Crystal, Space group, Case, Theory, Remark, Result
the reaction Ti(N(CH3)2)2Cl2* + SiH3* → Ti(N(CH3)2)2Cl* + SiH3Cl* on Si/Ti-terminated Ti5Si3(0001), -, -, optB88-vdW//rev-vdW-DF2, this method puts whole depositions too far uphill; the program warned about an electronic state, reaction energy at infinite separation of the adsorbed species 0.22 eV
cubic ordered In₀.₂₅Al₀.₇₅P, P4̄3m, "point defect Niᵢ, an ordered alloy", r²SCAN, -, "nearest-neighbour distance d_NN of Ni (neighbour: P), charge +2 2.30 angstrom"
polar orthorhombic (Pca21) Hf0.5Zr0.5O2 with Ba on 6.25% of the cation sites and Ta on 12.5% of the cation sites, -, "stress-free, one quasi-random Hf13Zr13Ta4Ba2O64 cell, lowest unconstrained path found for polarization reversal in 32 formula units", GGA-PBEsol, not checked against measurements; the saddle is unconfirmed, activation barrier for ferroelectric switching 17.8 meV per formula unit
orthorhombic ordered Mg₀.₅Zn₀.₅O, Pmc2₁, "point defect Fᵢ, an ordered alloy, with the pure elements as reservoirs", HSE, a lower state may be missing; the guest may have taken a host atom's site; not checked against measurements, formation energy E_f of the defect with charge +1 for a Fermi level at the top of the valence band -1.91 eV
reaction Hf(CH3)2Cp2* → Hf(CH3)2(Cp)* + (Cp)* on Si-terminated HfSi(210) (axes b < c < a), -, -, optB88-vdW//rev-vdW-DF2, this method puts whole depositions too far uphill, reaction energy at infinite separation of the adsorbed species -1.10 eV
gas-phase dissociation HfCl4(NCMe)⁻ (rearranged) → HfCl4⁻ + MeCN, -, NCMe: acetonitrile, ωB97M-V//ωB97X-D3(BJ), not checked against measurements; the ion may have a lower form, ΔE_diss(0 K) 0.86 eV
amorphous In-Zn-O with In:Zn = 5:1, -, "O atom (neighbours In at 2.09 Å (which has 5 O), In at 2.09 Å (6 O), In at 2.11 Å (6 O)), defect-free, quenched sample 6, 1 eV broadening, energy scale calibrated to ZnO's measured peak", r2SCAN with a full core hole, such values missed their lab check; a learned potential made the glass, "E_onset (O K-edge, σ = 0.25 Mb) 531.48 eV; normalized first moment of the O K-edge XAS spectrum over 528–548 eV 538.44 eV; O K-edge XANES peak energy (peak 1 of 3) 533.2 eV; energy of the 2nd of 3 peaks in the O K-edge XANES 537.2 eV; O K-edge photoabsorption peak location (no. 3 of 3) 546.6 eV"
cubic TiN, Fm3̄m, "vacancy-mediated migration of Sn, on N's site, paired with a vacancy of N", r²SCAN, this method missed its lab check, activation energy of diffusion at a fixed vacancy concentration 2.84 eV
hydroxylated monoclinic HfO₂(001) surface (7.6 bridging OH/nm²), -, "Ti atom (in C9H21O3Ti; bonded to 3 O, and to 3 O of the surface) of the adsorbed product of the step O-H* + Ti(OiPr)4 → O-Ti(OiPr)3* + iPrOH, coverage 0.95 per nm²", r2SCAN on r2SCAN+rVV10 geometries, the product may have lower forms, "Bader effective charge of titanium in the ground state 2.30 e; final-state Bader charge of Ti, including the core-hole charge 2.08 e; adsorbate's uptake of Bader electrons in response to core ionisation (overstates the charge transfer) 0.44"
decomposition of MoOBr* into MoO* and Br* over the Mo/Si-terminated (110) facet of MoSi₂ in its tetragonal phase, -, -, rev-vdW-DF2, -, "TS Mo···Br distance (bond cleavage) 4.18 angstrom; absolute value of the transition-state imaginary frequency, frozen slab 49 cm-1; Bader charge on the adsorbate in the transition state (net) -0.97 e; zero-point energy correction to the forward activation energy -0.01 eV"
4H-SiC, -, "nearest-neighbor Fᵢ–Al_Si pair, 4H polytype, charge -1, spin 1/2, on the hexagonal site of Si, about C1 symmetry, nucleus: Si with 1 F at 1.83 Å and 4 C at 1.90 to 1.93 Å, 1.9 Å from the atom with the most spin", DD-PBE0 on HSE06 geometries, this charge is never the stable one; the isotropic part lacks core polarization, isotropic hyperfine constant a(²⁹Si) 19.3 MHz; anisotropic part b of the silicon-29 hyperfine interaction (where A∥ = a + 2b) 0.75 MHz
an O vacancy holding one H in amorphous In-W oxide (In:W = 5:1), -, mean over 3 sites with 2 In around the site, HSE, "a learned potential made the glass; not checked against measurements; the RPA puts such levels lower in energy; single trapped electrons weren't searched, and may be lower in hybrids; some of its traps are shallow in r2SCAN, and may ionise in a larger cell", "transition level (1+/1-) below E_c -0.56 eV; CTL (+1/-1) depth from the CBM, including any downhill hop at each charge -0.63 eV"
hexagonal La2O3, P-3m1, "N on O's site next to Si on La's site, charge 0, on the O site with 4 La at 2.37 to 2.45 Å, atom: O with 1 Si at 1.68 Å and 3 La at 2.64 to 2.73 Å, 1.7 Å from the defect", r2SCAN ΔSCF, such values missed their lab check, ΔE_B(O 1s) relative to the same site in the perfect lattice 0.81 eV; ΔE_B(O 1s) relative to the perfect-crystal O site average 0.95 eV; initial-state O 1s binding-energy shift with respect to the corresponding site in the pristine crystal 0.34 eV; final-state relaxation contribution to the O 1s BE shift from the perfect-lattice value at the same site 0.47 eV
sapphire (Al₂O₃), -, "nearest-neighbor Y_Al–Hf_Al pair, charge -1", r²SCAN, such values missed their lab check, O 1s E_B(defective) − E_B(pristine) in the initial-state picture for an atom 3.0 Å from the defect centre -0.69 eV; O 1s E_B(defective) − E_B(pristine) in the initial-state picture for an atom 3.2 Å from the defect centre -0.67 eV; O 1s E_B(defective) − E_B(pristine) in the initial-state picture for an atom 3.4 Å from the defect centre -0.70 eV; O 1s E_B(defective) − E_B(pristine) in the initial-state picture for an atom 3.6 Å from the defect centre -0.39 eV; O 1s E_B(defective) − E_B(pristine) in the initial-state picture for an atom 3.8 Å from the defect centre -0.70 eV; O 1s E_B(defective) − E_B(pristine) in the initial-state picture for an atom 4.8 Å from the defect centre -0.73 eV
β-Si₃N₄(0001) with NH₂ and NH coverages of 6.0 and 6.0 nm⁻², -, "etch step (*N)2(*NH)Si(CF3) + HF(g) → (*N)2SiF(CF3) + *NH2 (HF breaking the Si-N back bond (to *NH)), 1.50 nm² cell", r2SCAN+rVV10, the path runs on past a lower adduct, "calculated band gap of the thin slab with adsorbed products, including surface states 3.99 eV"
cubic C, Fd3̄m, "nearest-neighbor O_C–Mg_C pair, charge +2, spin 1, about C3v symmetry, nucleus: C with 4 C at 1.53 to 1.55 Å, 2.33 Å from the atom with the most spin, mean of 6 alike", r2SCAN on HSE06 geometries, in a test radical the isotropic part was over 25% off the all-electron value, isotropic HFCC for ¹³C 11.9 MHz; anisotropic ¹³C HFC A_aniso (A∥ = A_iso + 2A_aniso) 2.66 MHz
bare anatase TiO2(101), -, "surface Ti atom (bonded to 5 O, and to F of the adsorbate; 0.8 Å below the adsorbate-free surface's top heavy atom) beside intact adsorbed CHF3, coverage 0.86 per nm²", PBEsol ΔSCF on r2SCAN+rVV10 geometries, "its lab check passed, but had no case like this; its calibration, in a metal, may not carry over; less sure for a transition metal in a compound", "Ti 2p3/2 binding energy (referenced to the vacuum level of the adsorbate-free surface, calibrated to one measured line) 462.96 eV"
an O vacancy with added 2 F near the interface of orthorhombic Hf0.5Zr0.5O2(100) on amorphous SiO2, -, 5.7 Å into the amorphous SiO2 from interface 1, r²SCAN, one site in one model; not checked against measurements, binding energy (positive if bound) relative to 2 separate atoms of interstitial F 5.9 Å into the amorphous SiO2 (Fermi level at the CBM of orthorhombic Hf0.5Zr0.5O2) 2.55 eV
elementary step *N₂H₄ → 2 *NH₂ on Mo(110) in the presence of 1.8 preadsorbed CH₂CHCHCH₂ species per nm², -, 1.12 nm² cell, RPBE//rev-vdW-DF2, the layer has a lower arrangement that the search missed, "reaction barrier measured from the adsorbed reactant 0.21 eV; reverse activation energy relative to the separately adsorbed products 3.09 eV; ΔE_a,app (covered − clean), with gas-phase reference states 0.39 eV"
hexagonal close-packed Ti, -, "nearest-neighbor V_Ti–Cr_Ti pair, in the lowest form on its migration path", GGA-PBEsol, a rival form or path lies close; this method missed its lab check, relaxation volume ΔV_rel -13.5 Å3
wurtzite GaN, -, "nearest-neighbor In_Ga–Fe_Ga pair, charge +1, spin 2, about Cs symmetry, nucleus: Ga with 4 N at 1.93 to 1.99 Å, 3.16 Å from the atom with the most spin, mean of 2 alike", r2SCAN on HSE06 geometries, the isotropic part lacks core polarization; in a test radical the isotropic part was over 25% off the all-electron value, isotropic hyperfine parameter a(⁶⁹Ga) 13.7 MHz; dipolar hyperfine coupling T(⁶⁹Ga) (A∥ = A_iso + 2T) 1.06 MHz
a Ga vacancy with added H near the interface of SiO2 on the polar faces of GaN, -, "3.3 Å into the GaN from interface 1, the Ga face, (0001), of GaN against SiO2", r²SCAN, one site in one model; one charge is only metastable; a broken-symmetry spin state; the same calculation in HSE06 missed its lab check, thermodynamic charge transition level ε(+1/0) referenced to the GaN valence band maximum -0.03 eV
zinc-blende InP, F-43m, "In on P's site, net spin 0 μB at charge +4 and 1 μB at charge +3", HSE06 + one-dimensional multiphonon theory, "one charge is never the lowest (negative U); the carrier changes its orbital on the way; such values missed their lab check badly, and real capture can be far faster", "direct MPE hole capture cross section at room temperature (initial charge +3) 3.2e-18 cm²; direct MPE hole capture cross section at 150 K (initial charge +3) 2.7e-19 cm²; direct MPE hole capture cross section at 450 K (initial charge +3) 8.8e-18 cm²; hole capture coefficient C_p at room temperature by direct multiphonon capture, initial charge state +3 4.6e-11 cm³/s; activation energy of the hole capture cross section near 300 K for charge state +3 0.07 eV"
AlN in the NaCl (B1) structure containing 2.08% lithium and 4.17% hafnium on the metal sites, -, "stress-free, one quasi-random Al45Hf2LiN48 cell", r2SCAN+rVV10, -, "effective number of nearest neighbors of N 5.9; d_mean(N), bond length 2.030 angstrom"
"hydroxylated α-cristobalite SiO₂(101) (single silanols, 4.9 OH/nm²)", -, "band of the Si-O stretch of OH bonded to Si (mixed with the motion of the slab's own bonds; bend of OH bonded to Si; the higher in wavenumber of 2 such; 6 modes per cell) at the reacting site before the step O-MoOCl3* + H2O → O-MoOCl2(OH)* + HCl (earlier: MoOCl4 binds at O-H and loses Cl as HCl), 1.6 nm² cell", rev-vdW-DF2, not checked against measurements, IR intensity per cell with the field normal to the surface 590 km/mol
a single Co adatom at an A step (with a square microfacet) of Pd(111), -, -, transition-state theory on RPBE with PBEsol's prefactor, "the same calculation in r2SCAN+rVV10 missed its lab check on barriers; the adatom is metastable, as it's lower once it enters or rearranges the surface; the slab's magnetism may be an artefact", on-terrace surface-diffusion hopping rate per path at 25 °C 3.5e+10 s⁻¹; on-terrace surface-diffusion hopping rate per path at 100 °C 8.5e+10 s⁻¹
amorphous In-Zn-O with In:Zn = 1:5, -, "In atom (bonded to 4 O; 3.19 Å from the defect) at interstitial H (charge -1; as H on metal; nearest metals In at 1.8 Å, Zn at 2.7 Å, In at 2.8 Å, Zn at 2.9 Å and Zn at 2.9 Å)", r²SCAN, "not checked against measurements; a learned potential made the glass; usually not the lowest form at this charge; includes a lasting rearrangement of the glass; without the cell's charged background, about 0.2 eV higher per unit of positive charge; with the core hole its sign may differ", initial-state In 1s binding energy relative to the average for indium in the defect-free film 0.51 eV; initial-state chemical shift of the In 1s XPS binding energy from the same atom's defect-free value 0.01 eV
gas-phase reaction CrO₂Cl₂ + H₂O₂ → CrO₂(OOH)Cl + HCl, -, -, ωB97X-D3(BJ), -, activation entropy ΔS‡ at 298 K and 1 bar for the singlet pathway from isolated reactants -174.3 J/(mol K); ΔE_ZPE (singlet TS minus separated reactants) -1.2 kJ/mol
(2×2) phase of fcc-site O on Pt(111) at 1/4 ML coverage, -, "C atom (in C5H4N; bonded to H and 2 C; 3.1 Å above the adsorbate-free surface's top heavy atom; one of 2 alike) of reacted pyridine (split into C5H4N (on O and Pt) and H (on Pt)), coverage 0.94 per nm²", RPBE ΔSCF on r2SCAN+rVV10 geometries, not checked against measurements; other products may be lower, "core-level C 1s binding-energy shift (relative to C bonded to H and 2 C in gaseous pyridine, the lower in binding energy of 2 such, after adding the adsorbate-free surface's work function) -1.19 eV"
SnS-structured monolayer SnSiSeTe with Si and Te uppermost and Sn and Se lowermost, -, "in a form that is relaxed from a start with the two planes slid opposite ways, and the metals close together between the chalcogens, on the polar form's lattice", GGA-PBEsol, "not checked against measurements; the gap closes, so it's sensitive to the k-mesh", relative energy E_rel with the polar configuration as reference -44.28 meV per 4-atom cell
the gas-phase dissociative ionization e⁻ + GaMe2(NC4H8) → GaMe2 + NC4H8⁺ (rearranged) + 2 e⁻, -, ligand: pyrrolidino, CCSD(T)//ωB97X-D3(BJ), not checked against measurements, "E_th (thermochemical, 0 K) 8.76 eV"
Ta5N6, P63/mcm, "In on Ta's site, the lowest of the inequivalent sites", PBEsol on r2SCAN geometries, not checked against measurements, solution energy of In relative to bulk In and bulk Ta 3.64 eV